Simulation summary

GaAgZr$_2$ (P4/mmm) was studied in DFT-PBEsol, where its C13 equals 101.4 GPa, its C33 equals 174.8 GPa, its C44 equals 80.24 GPa, its Hill-averaged Poisson ratio equals 0.333, its isotropic aggregate V$_P$ equals 4.696 km/s and its transverse sound velocity v$_t$ of the polycrystalline aggregate equals 2.351 km/s.
Within PBEsol+D3(BJ), CsRbCaH4 (I4mm) is found to have a C13 of 7.77 GPa, a C33 of 41.63 GPa, a C44 of 7.81 GPa, a Hill-averaged Poisson ratio of 0.239, an isotropic aggregate V$_P$ of 3.477 km/s and a transverse sound velocity v$_t$ of the polycrystalline aggregate of 2.035 km/s.
Within DFT-PBEsol, Cu$_2$YLaO$_2$Te$_2$ (P4mm) is found to have a C13 of 55.83 GPa, a C33 of 92.67 GPa, a C44 of 4.87 GPa and a Hill-averaged Poisson ratio of 0.391.